Q: What does PBE give for the (0001) surface of trigonal Te [P3121] (6.0 Å film)?
A: The electron affinity (EA) is 5.1 eV.
In the lab, Te (P3121) shows an electron affinity of 4.6 eV.

Q: What does MACE-MPA-0+D3(BJ) (machine-learned potential) give for monoclinic ScBiSb2Te6 [Pm]?
A: The ΔEf is -0.4 eV atom⁻¹.

Task: estimate the RPBE result for an ultrathin sheet of Sn3H (Br substituted for the outermost H atoms).
Answer: WF 5.7 eV

Task: estimate the PBEsol result for the (001) surface of alpha-ZrSi [Pnma] (10.6 Å film).
Answer: WF 3.9 eV